{"compound": "α-cristobalite SiO2(101) with 4.9 single silanols per nm²", "system": "reaction O-Fe(C5H5)* + H2O + H2O → O-Fe(OH)* + CpH + H2O (co-reactant's ligand exchange; following O-H* + FeCp2 → O-Fe(C5H5)* + CpH; the grafted Fe is bonded to one O and one OH of the surface), 1.63 nm² cell", "method": "transition-state theory on RPBE//r²SCAN+rVV10", "remark": "r2SCAN+rVV10 missed its lab check on barriers", "log₁₀ of the first-order rate constant for reaction from the adsorbed state, in s⁻¹, at 100 °C": 1.9, "log₁₀ of the first-order rate constant for reaction from the adsorbed state, in s⁻¹, at 200 °C": 4.0, "log₁₀ of the first-order rate constant for reaction from the adsorbed state, in s⁻¹, at 300 °C": 5.4, "log₁₀ of the first-order rate constant for reaction from the adsorbed state, in s⁻¹, at 400 °C": 6.4}